Simulation summary

| Formula | Symmetry | System | Theory | Remark | Result |
|---|---|---|---|---|---|
| ordered Ga0.5Al0.5Sb | P-4m2 | Co_{Ga} defect, alloy with an ordered atomic arrangement | r²SCAN+rVV10 with HSE06 band edges | spin-orbit coupling matters here, and is left out; less sure for a partly filled d or f shell; this method missed its lab check | (0/-) acceptor level above the valence band 0.09 eV; (0/-) acceptor level below the conduction band 1.00 eV |
| Zn_ad on free-standing ML 2H-WSe2 | - | - | dielectric-dependent range-separated hybrid r²SCAN | a charge is only barely stable; such values missed their lab check | (+/0) donor level above the valence band 0.05 eV; (+/0) donor level below the conduction band 2.53 eV; (+1/0) charge transition level relative to the vacuum level -5.72 eV |
| zircon (ZrSiO4) | - | Cl_{i} defect | DD-RSH-CAM | a lower state may be missing; a charge may not be stable; the carriers may be the host's own; this method missed its lab check | (2-/3-) triple acceptor level above the valence band 7.79 eV; (2-/3-) triple acceptor level below the conduction band 0.21 eV |
| rhombohedral BaTiO3 | R3m | Nb on Ba's site | r²SCAN with HSE06 band edges | less sure for a partly filled d or f shell; the host's gap is unsure | (3+/2+) triple donor level above the valence band 2.47 eV; (3+/2+) triple donor level below the conduction band 1.49 eV |
| alpha-quartz SiO2 | P3221 | B on Si's site next to Zr on Si's site, in its lowest form at each charge | DFT (r2SCAN) | not checked against measurements | (0/-) acceptor level above the valence band 1.32 eV; pressure coefficient of the (0/-1) charge transition level with respect to the valence band edge 17 meV/GPa; rate of change with pressure of EC − ET for the (0/-1) level 76 meV/GPa |
| Sn atom inserted into amorphous TiO2 | - | average of the lowest-energy sites of the cells | DFT (r2SCAN) | not checked against measurements; a learned potential made the glass; a charge between them is left out, as it didn't stay on the guest | (4+/2+) transition level above the valence band 2.37 eV |
| interstitial W atom in hydrogenated amorphous carbon (a-C:H) containing 36 at.% H | - | average of the lowest-energy sites of the cells | PBEsol on r²SCAN geometries | not checked against measurements; the glass is a bond-switching model; an electronic state is unsure; inside a band | (2+/+) double donor level above the valence band -1.17 eV |
| an adatom of N on free-standing monolayer MoSi2N4 | - | - | rev-vdW-DF2 | such values missed their lab check | (+/0) donor level above the valence band -0.32 eV; (+/0) donor level below the conduction band 2.09 eV; (+1/0) charge transition level relative to the vacuum level -5.90 eV; (0/-) acceptor level above the valence band 0.92 eV; (0/-) acceptor level below the conduction band 0.84 eV; (0/-1) charge transition level relative to the vacuum level -4.66 eV |
| orthorhombic perovskite lead zirconate | Pbam | Mn_{Zr} defect | r²SCAN with HSE06 band edges | less sure for a partly filled d or f shell; the host's gap is unsure; this method missed its lab check | (0/-) acceptor level above the valence band 1.82 eV; (0/-) acceptor level below the conduction band 2.04 eV; (-/2-) double acceptor level above the valence band 2.33 eV; (-/2-) double acceptor level below the conduction band 1.53 eV |
| ZnTe (zinc telluride) | F-43m | nearest-neighbor Cl_{Te}–H_{i} pair, lowest formation energy configuration for each q | DFT (r2SCAN) | the pair may not be bound; not checked against measurements | (2+/0) transition level above the valence band 0.09 eV; pressure coefficient of the (+2/0) charge transition level with respect to the valence band edge -93 meV/GPa; rate of change with pressure of EC − ET for the (+2/0) level 194 meV/GPa |
| luzonite Ga0.75Al0.25As | - | Sr_{Ga} defect, alloy with an ordered atomic arrangement | r²SCAN with HSE06 band edges + a polaron self-interaction correction | may be too deep; this method missed its lab check | (0/-) acceptor level above the valence band 0.52 eV; (0/-) acceptor level below the conduction band 1.16 eV |
| ceria (CeO2) | Fm-3m | interstitial Au | DD-RSH-CAM | a lower state may be missing; spin-orbit coupling matters here, and is left out; less sure for a partly filled d or f shell; r2SCAN misplaces the host's 4f levels; an unsure finite-size correction; this method missed its lab check | (5+/3+) transition level above the valence band 0.87 eV; (5+/3+) transition level below the conduction band 4.26 eV |
| one additional Rh atom in a low-density amorphous SiO2 network | - | average of the lowest-energy sites of the cells | DFT (r2SCAN) | not checked against measurements; the glass is a bond-switching model | (2+/+) double donor level above the valence band 0.43 eV; (+/0) donor level above the valence band 3.33 eV; (0/-) acceptor level above the valence band 4.70 eV |
| ordered Ga0.25Al0.75P | P-43m | Pd_{Ga} defect, alloy with an ordered atomic arrangement | DD-RSH-CAM | less sure for a partly filled d or f shell | (+/0) donor level above the valence band 0.45 eV; (+/0) donor level below the conduction band 2.01 eV; (0/-) acceptor level above the valence band 1.11 eV; (0/-) acceptor level below the conduction band 1.35 eV; (-/2-) double acceptor level above the valence band 1.95 eV; (-/2-) double acceptor level below the conduction band 0.51 eV |
| rhombohedral lanthanum aluminate | - | nearest-neighbor Mg_{Al}–V_{O} pair, lowest formation energy configuration for each q | hybrid DFT (HSE06) | not checked against measurements | (+/0) donor level above the valence band 3.65 eV |
| sapphire (alumina) | - | Fe_{i} defect, net magnetization 0 μB (q = +2), 1 μB (q = +1), metastable geometry for q = +1 | hybrid DFT (HSE06) | the spin is unsure; a lower electronic state was found | (2+/+) double donor level above the valence band 4.97 eV; (2+/+) double donor level below the conduction band 3.15 eV |
| wurtzite gallium nitride | - | nearest-neighbor Ca_{Ga}–P_{N} pair, lowest formation energy configuration for each q | DFT (r2SCAN) | its two charges lie on unlike sites or axes; not checked against measurements | (+/0) donor level above the valence band 0.37 eV; pressure coefficient of the (+1/0) charge transition level with respect to the valence band edge 1 meV/GPa; rate of change with pressure of EC − ET for the (+1/0) level 35 meV/GPa |
| ordered Mg0.125Zn0.875Se | F-43m | Pt_{Zn} defect, chemically ordered alloy, 4b site, 4 Se neighbors, mean bond length 2.47 Å | r²SCAN with HSE06 band edges | spin-orbit coupling matters here, and is left out; less sure for a partly filled d or f shell; a charge may not be stable; the host's gap may be too narrow | (-/2-) double acceptor level above the valence band 2.25 eV; (-/2-) double acceptor level below the conduction band 0.25 eV |
| m-zirconia | - | Ir_{Zr} defect, M_tot = 3 μ_B at q = +2, M_tot = 2 μ_B at q = +1 | HISS | the spin is unsure; this method missed its lab check | (2+/+) double donor level above the valence band 1.33 eV; (2+/+) double donor level below the conduction band 4.81 eV |
| monoclinic hafnium oxide | P21/c | nearest-neighbor C_{O}–Sn_{Hf} pair, lowest formation energy configuration for each q | DD-r²SCAN | not checked against measurements | (4+/2+) transition level above the valence band 2.90 eV; pressure coefficient of the (+4/+2) charge transition level with respect to the valence band edge -17 meV/GPa; rate of change with pressure of EC − ET for the (+4/+2) level 25 meV/GPa |
| WO3 | P21/c | interstitial As | r²SCAN with HSE06 band edges + a hydrogenic model with r²SCAN's band mass | a lower state may be missing; a charge may not be stable; the host's gap is unsure | (3+/2+) triple donor level above the valence band 3.00 eV; (3+/2+) triple donor level below the conduction band 0.11 eV |
| bixbyite indium oxide | Ia-3 | Ca_{In} defect, Wyckoff position 24d, coordinated by 6 O at an average distance of 2.19 Å | hybrid DFT (HSE06) | the host's gap may be too narrow; not checked against measurements | (+/-) transition level above the valence band 0.99 eV; (+/-) transition level below the conduction band 1.61 eV |
| Si2N2O | Cmc21 | Al on Si's site next to interstitial H, in its lowest form at each charge | hybrid DFT (HSE06) | the pair may not be bound; not checked against measurements | (0/2-) transition level above the valence band 4.73 eV; pressure coefficient of the (0/-2) charge transition level with respect to the valence band edge 25 meV/GPa; rate of change with pressure of EC − ET for the (0/-2) level 33 meV/GPa |
| Ga3AlP4 | P-43m | interstitial Si, an ordered alloy | G0W0 from r²SCAN + r²SCAN relaxation energies | a lower state may be missing; the guest may have taken a host atom's site; not converged with the cell's size; not checked against measurements | (2+/0) transition level above the valence band 1.17 eV |